Calculated properties

formula; space group; system; method; remark; isotropic hyperfine parameter a for zirconium-91 [MHz]
monoclinic zirconia; -; Be-on-Zr substitution, charge -1, spin 1/2, about C1 symmetry, nucleus: Zr with 7 O at 2.03 to 2.29 Å, 4.25 Å from the atom with the most spin; PBEsol on HSE06 geometries; "this charge is never the stable one; the isotropic part is numerically unsure by about 3 MHz; the isotropic part lacks core polarization"; -21.8
ordered Hf0.5Zr0.5O2; Pc; defect pair of a Ta-on-Hf substitution and a Sr-on-Hf substitution, polar orthorhombic phase, Hf and Zr in alternate (001) planes, charge 0, spin 1/2, about C1 symmetry, nucleus: Zr with 7 O at 2.01 to 2.33 Å, 2.1 Å from the atom with the most spin; r²SCAN on HSE06 geometries; "this charge is never the stable one; the isotropic part is numerically unsure by about 3 MHz; the isotropic part lacks core polarization; in a test radical the isotropic part was over 25% off the all-electron value"; 12.4